DFT results

Crystal, Symmetry, Case, Theory, Remark, Result
tetragonal titanium trialuminide (Al3Ti), #139, "V_Ti center, TiAl3 prototype, Pearson symbol tI8", RPBE + dilute-defect thermodynamics with r2SCAN vibrations, the same calculation in r2SCAN missed its lab check on diffusion in compounds, log10 of the equilibrium defect concentration per lattice site at 400 °C in the stoichiometric crystal -9.6; base-10 logarithm of the equilibrium number of defects per lattice site at 400 °C in off-stoichiometric material with 0.2 at.% excess aluminum -4.9; base-10 logarithm of the equilibrium number of defects per lattice site at 400 °C in off-stoichiometric material with 0.2 at.% excess titanium -14.2
orthorhombic titanium disilicide (TiSi2), #63, V_Ti center, r2SCAN + dilute-defect thermodynamics with r2SCAN vibrations, this method missed its lab check on diffusion in compounds, log10 of the equilibrium defect concentration per lattice site at 400 °C in the stoichiometric crystal -6.8; base-10 logarithm of the equilibrium number of defects per lattice site at 400 °C in off-stoichiometric material with 0.2 at.% excess silicon -2.5; base-10 logarithm of the equilibrium number of defects per lattice site at 400 °C in off-stoichiometric material with 0.2 at.% excess titanium -15.3
orthorhombic yttrium monosilicide (YSi), #63, "Si_Y center, most stable configuration found", RPBE + dilute-defect thermodynamics with r2SCAN vibrations, not checked against measurements, log10 of the equilibrium defect concentration per lattice site at 400 °C in the stoichiometric crystal -17.1; base-10 logarithm of the equilibrium number of defects per lattice site at 400 °C in off-stoichiometric material with 0.2 at.% excess silicon -2.9; base-10 logarithm of the equilibrium number of defects per lattice site at 400 °C in off-stoichiometric material with 0.2 at.% excess yttrium -39.8
orthorhombic Rh2Si, #62, "Si_i center, Si-Si split interstitial on the Si site, lowest-energy configuration found", RPBE + dilute-defect thermodynamics with r2SCAN vibrations, not checked against measurements, log10 of the equilibrium defect concentration per lattice site at 400 °C in the stoichiometric crystal -25.7; base-10 logarithm of the equilibrium number of defects per lattice site at 400 °C in off-stoichiometric material with 0.2 at.% excess rhodium -30.6; base-10 logarithm of the equilibrium number of defects per lattice site at 400 °C in off-stoichiometric material with 0.2 at.% excess silicon -16.4